Simulation summary

rev-vdW-DF2 gives SiCl4 adsorbed on Si-terminated C54-TiSi2(111) a longest Cl-Si bond length within the adsorbate of 2.04 Å.